Simulation summary

Task: estimate the r2SCAN meta-GGA result for Li6MgHfO6 [R3].
Answer: density 4.27 g/cc, energy relative to the most stable decomposition products 55 meV per atom and atomization energy per atom 4.99 eV/atom